Calculated properties

crystal	space group	system	theory	remark	result
Rb2Zn2OSe2	C2/m	-	DFT-r2SCAN	-	minimum first-shell coordination distance d_min of O 1.889 Å; maximum first-shell O–neighbour separation r_max 1.889 Å
magnesium mercury oxide (MgHgO2)	R-3m	+2.4% strain along [0001], no Poisson relaxation	DFT-r2SCAN	doubtful: two programs disagree under PBEsol	minimum first-shell coordination distance d_min of O 2.021 Å
silver manganese oxide (AgMnO2)	C2/m	-	DFT-r2SCAN	not the ground state	minimum first-shell coordination distance d_min of O 1.931 Å; maximum first-shell O–neighbour separation r_max 2.261 Å
TeO2	C2	-	DFT-PBEsol	-	minimum first-shell coordination distance d_min of O 1.909 Å; maximum first-shell O–neighbour separation r_max 2.000 Å
tetragonal KNbO3	-	-	DFT-HSE06	doubtful: two programs disagree under PBEsol	minimum first-shell coordination distance d_min of O 1.816 Å
KNa2PO3S	Cm	-	DFT-r2SCAN	-	minimum first-shell coordination distance d_min of O 1.535 Å; maximum first-shell O–neighbour separation r_max 1.536 Å
high-pressure clinoenstatite (MgSiO3)	C2/c	-	DFT-HSE06	-	minimum first-shell coordination distance d_min of O 1.587 Å; maximum first-shell O–neighbour separation r_max 1.673 Å
barium strontium calcium oxide (Ba2SrCaO4)	P2/m	-	DFT-r2SCAN	-	minimum first-shell coordination distance d_min of O 2.518 Å; maximum first-shell O–neighbour separation r_max 2.748 Å
β-ZnMoO4	-	-	DFT-HSE06	-	minimum first-shell coordination distance d_min of O 1.756 Å; maximum first-shell O–neighbour separation r_max 2.178 Å
BaTa2As2O11	R-3m	+2.4% (11-20) biaxial strain	DFT-r2SCAN	doubtful: two programs disagree under PBEsol	minimum first-shell coordination distance d_min of O 1.653 Å
lanthanum lutetium niobium oxide (LaLuNb2O8)	Cm	-	DFT-r2SCAN	-	minimum first-shell coordination distance d_min of O 1.819 Å; maximum first-shell O–neighbour separation r_max 2.394 Å
MoO3-II	P2_1/m	-	r²SCAN+rVV10	-	minimum first-shell coordination distance d_min of O 1.670 Å; maximum first-shell O–neighbour separation r_max 1.939 Å